When O hopping between interstitial positions in titanium monosilicide (TiSi) in Pnma, no. 62 (in the fastest direction, along [010], under 1 bar each of H2O and H2, as if the solution stayed dilute and no compound formed) is calculated with RPBE + harmonic transition-state theory on rescaled r2SCAN geometries and vibrations (remark: not checked against measurements), the log₁₀ of the permeability Φ (atoms m⁻¹ s⁻¹) at 100 °C is -6.7, the log₁₀ of the permeability Φ (atoms m⁻¹ s⁻¹) at 400 °C is 5.2 and the log₁₀ of the permeability Φ (atoms m⁻¹ s⁻¹) at 800 °C is 10.9. When the reaction BH2* → BH* + H* (decomposition of an adsorbed fragment; the group's H moves to a surface C atom that is two bonds from its site) at two neighbouring atoms of a step's edge (C-BH2 and bare C) on otherwise H-passivated 4H-SiC(0001) surface with bilayer-high steps (2.62 nm² cell) is calculated with HSE06-D3(BJ)//r2SCAN+rVV10 (remark: r2SCAN+rVV10 missed its lab check on barriers), the forward reaction barrier, Ea,fwd is 0.87 eV. We ran B2GP-PLYP-D3(BJ)//ωB97X-D3(BJ) on the gas-phase dissociative electron attachment e⁻ + Cu(acac)(N2) → Cu(acac)⁻ + N2 (acac: acetylacetonato) (remark: not checked against measurements) and found that its thermochemical threshold at 0 K is 0.57 eV. When an O atom (bonded to 1 In and 2 Ga; 2.65 Å from the defect) at interstitial H (charge -1; as H on metal; nearest metals In at 1.8 Å, Ga at 2.3 Å, Ga at 2.7 Å, Zn at 2.8 Å and Zn at 3.0 Å) in amorphous phase of In-Ga-Zn-O with 4:2:3 cation stoichiometry is calculated with r²SCAN (remark: not checked against measurements; a learned potential made the glass; usually not the lowest form at this charge; without the cell's charged background, about 0.2 eV higher per unit of positive charge; with the core hole its sign may differ), the initial-state oxygen 1s core-electron binding energy minus its mean value in the film without defects is 0.58 eV and the O 1s binding energy shift without final-state effects, relative to the same atom in the absence of the defect is 0.30 eV.